stannite-type Cu2CdSnSe4 was studied in r²SCAN, where its λ_dip (reflectance) equals 600 nm and its R at the reflectance dip equals 24 %.
tetragonal SrCa2SiO (#123) was studied in r²SCAN, where its shear modulus equals 49.7 GPa, its elastic modulus equals 117 GPa, its ν equals 0.18, its ρ_calc equals 3.15 g/cm^3, its bulk modulus B equals 60.7 GPa and its universal elastic anisotropy (AU) equals 0.11.